DFT results

ordered AgAl₀.₂₅Ga₀.₇₅S₂ (space group C2) / sX-LDA / calculated E_gap 2.26 eV
TaNiSi (space group P6̄2m) / GGA-PBEsol / density of electronic states g(E) within roughly 0.4 eV on either side of the Fermi level 0.679 states/eV per atom
Mo₂C (space group R3̄m) / PET-OMat-S (machine-learned potential) / volume 12.5 Å³ per atom
Sc₅Ir₄Pd (space group P4/mmm) / GGA-PBEsol / incompressibility 168 GPa
YIr2GaSi (space group P4/nmm), (100) surface, 10.2 Å film / GGA-PBEsol / density of electronic states g(E) within roughly 0.2 eV on either side of the Fermi level 0.645 states/eV per atom
Pb₂HgSnSe₄ (space group P2/m) / r2SCAN-L / density of electronic states g(E) within roughly 0.4 eV on either side of the Fermi level 0.181 states/eV per atom
ordered Rb₀.₅K₂.₅P (112̄0) (space group P3m1), 5.7 Å thin film / r2SCAN+D3(BJ)-ATM / specific surface energy 0.25 J/m²
Ca₄Mg (110) (space group P4̄2₁c), 5.0 Å thin film / GGA-PBEsol / calculated E_gap 0.00 eV
SbTaO₄ (space group Pnna), Mo substitutional on Ta, 1/8 substitution / r²SCAN (remark: doubtful) / maximum site-projected spin moment 0.500 μ_B
Ge₂SiN₄ (space group I4̄2d) / r²SCAN / length of lattice vector a 6.728 Å / lattice constant c 6.610 Å
MgTe (space group Cmc2₁) / LAK / me* 0.20 m_0
ordered Ga₀.₃₇₅Al₀.₆₂₅P₀.₁₂₅As₀.₈₇₅ (space group Pm) / GFN1-xTB (tight binding) / incompressibility 64 GPa
ordered Ru₂Si₁.₅Ge₁.₅ (space group C222) / GGA-PBEsol / volume 14.4 Å³ per atom
Ba2Se3 (space group Cmc21), (010) surface, 17.6 Å film / HSE / E_vac − E_CBM 2.28 eV
Rh₅Ni₄ (space group I4/mmm) / r2SCAN+rVV10 / net spin moment 0.85 μ_B/atom
ScPdAuZn (space group F4̄3m) / AM05 / density of electronic states g(E) within roughly 0.4 eV on either side of the Fermi level 0.489 states/eV per atom